DFT-PBEsol predicts that tetragonal MoO₁₂W₃ (space group P4mm) (+2% biaxial strain parallel to (001), zero out-of-plane strain) has a mean nearest-neighbour distance of 1.846 Å, a minimum first-shell coordination distance d_min of W of 1.759 Å and a longest W–neighbour distance in the first coordination sphere of 1.934 Å.

rev-vdW-DF2 predicts that monoclinic SSeTe₆Ti₂W₂ (space group Pm) (+1.5% biaxial strain parallel to (001), zero out-of-plane strain) has a mean nearest-neighbour distance of 2.626 Å, a minimum first-shell coordination distance d_min of Te of 2.747 Å and a longest Te–neighbour distance in the first coordination sphere of 2.818 Å.

DFT (r2SCAN) predicts that rhombohedral AuInO₂ (space group R3̄m) (-3% strain along [112̄0], no Poisson relaxation) has a mean nearest-neighbour distance of 2.071 Å, a minimum first-shell coordination distance d_min of In of 2.158 Å and a longest In–neighbour distance in the first coordination sphere of 2.179 Å.

DFT-PBE gives trigonal CoRu₄ (space group P3̄m1) (cell parameters taken from Ru₄Ir) a mean nearest-neighbour distance of 2.654 Å and an average distance from the Co site to its 12 nearest neighbors of 2.661 Å.

DFT (r2SCAN) predicts that Co2As (space group P4/nmm) (on the lattice of Cu2As) has a mean nearest-neighbour distance of 2.454 Å and a mean first-shell distance at the Co site of 2.611 Å.

DFT (r2SCAN) gives orthorhombic CN₂Zr₃ (space group Immm) ([001]–[010] shear strain: +1.2%) a mean nearest-neighbour distance of 2.304 Å, a minimum first-shell coordination distance d_min of N of 2.309 Å and a longest N–neighbour distance in the first coordination sphere of 2.344 Å.

DFT-PBEsol predicts that cubic Bi₂Sn₃ (space group Pn3̄m) (cell parameters taken from Cd₃Bi₂) has a mean nearest-neighbour distance of 2.984 Å and an average distance from the Sn site to its 4 nearest neighbors of 2.984 Å.

DFT-PBE gives tetragonal HfO₂ (space group P4₂/nmc) (remark: doubtful) a mean nearest-neighbour distance of 2.064 Å.

DFT-PBEsol gives monoclinic O₆Se₂Ti (space group P2₁/c) (+1.6% biaxial strain parallel to (001), zero out-of-plane strain) a mean nearest-neighbour distance of 1.744 Å, a minimum first-shell coordination distance d_min of O of 1.713 Å and a longest O–neighbour distance in the first coordination sphere of 1.940 Å.

DFT-PBEsol gives monoclinic HfN₂Zr (space group C2/m) ([100]–[010] shear strain: +2.4%) a mean nearest-neighbour distance of 2.235 Å, a minimum first-shell coordination distance d_min of Zr of 2.254 Å and a longest Zr–neighbour distance in the first coordination sphere of 2.311 Å.

DFT-PBE gives orthorhombic C₃Hf₂Ta (space group Immm) (cell parameters taken from TaTi₂C₃) a mean nearest-neighbour distance of 2.181 Å and an average distance from the Hf site to its 6 nearest neighbors of 2.204 Å.

DFT-PBEsol gives TaV₂ Laves phase (cell parameters taken from HfV₂) a mean nearest-neighbour distance of 2.706 Å and an average distance from the Ta site to its 16 nearest neighbors of 3.033 Å.